Computed values

According to r2SCAN meta-GGA, stannite Cu2ZnSiTe4 (space group I-42m) has an e-ph coupling parameter for 0.1 doped holes per atom using the r²SCAN functional of 0.30, an Allen–Dynes log-average phonon frequency (0.1 holes/atom, r2SCAN) of 10.1 meV, a superconducting T_c from an anisotropic r2SCAN calculation at a hole concentration of 0.1 per atom of 0.0 K and a r2SCAN-calculated critical temperature for superconductivity at a hole doping level of 0.1 per atom of 0.0 K.